Calculated properties

When the recoil ejection of Br from the surface of rearranged form of bare monoclinic HfO2(001), then modified (O replaced by 2 Br: 0.9 per nm²) (kick along the outward normal to the Br atom, which has 1 Br-Hf bond to the surface and is outermost, 1.06 nm² cell at 0 K) is calculated with r2SCAN molecular dynamics (remark: not checked against measurements; the fragment may still share charge with the slab where its flight was stopped; from the kinematics of one elastic head-on hit from behind, so not a sputtering threshold), the minimum He ion energy to give the threshold recoil is 32.6 eV, the minimum Ne ion energy to give the threshold recoil is 9.20 eV, the minimum Ar ion energy to give the threshold recoil is 6.66 eV, the minimum Kr ion energy to give the threshold recoil is 5.93 eV, the minimum Xe ion energy to give the threshold recoil is 6.30 eV and the minimum electron energy to give the threshold recoil is 183 keV. We ran LAK on r2SCAN geometries on a Zn atom (bonded to 4 O; 3.99 Å from the defect) at an O vacancy with one H 3.5 Å away (charge -1; as H on metal; the missing O was bonded to 1 In and 3 Zn; the metals nearest to the vacant site are Zn at 1.5 Å, Zn at 2.0 Å, Zn at 2.1 Å, In at 2.1 Å and In at 3.5 Å) in amorphous indium-zinc oxide (1:3 In:Zn) (remark: such values missed their lab check; a learned potential made the glass; it may ionize in a larger cell; metals trap two of the electrons, and in HSE06 such forms are almost never as stable as charge +1; the sign means little, as η is near 1) and found that its quadrupole coupling C_Q of ⁶⁷Zn is 12.3 MHz.